DFT results

- SrMo2Si2C in P4/mmm, +3.6% shear strain between [100] and [001]: DFT-HSE06 calculated VBM–CBM gap 0.00 eV